Simulation summary

| Formula | Symmetry | Method | ρ_calc [g/cm³] | Formation energy ΔE_cp relative to the most competing phases [meV atom⁻¹] | Atomisation energy per atom [eV/atom] |
|---|---|---|---|---|---|
| Cs2LiPO4 | F-43m | DFT (r2SCAN) | 4.62 | 29 | 4.63 |